| Crystal | System | Method | Remark | Surface excess stress per side of the slab, parallel to the 6.96 Å cell axis (negative if compressive) [N/m] | Excess in-plane normal force per unit width per face perpendicular to the 6.96 Å cell edge (positive in tension) [N/m] | Magnitude of the excess shear force per unit length per face along the 6.96 Å cell edge [N/m] |
|---|---|---|---|---|---|---|
| a free-standing (111) film of 5 cation layers cut from polar orthorhombic (Pca21) ZrO2 | polar axis c, at -3% biaxial strain, bare, faces named by its polarization as cut | r2SCAN+rVV10 | not checked against measurements; the film left that phase as it relaxed, and what it became depends on the search | 7.93 | 12.22 | 0.69 |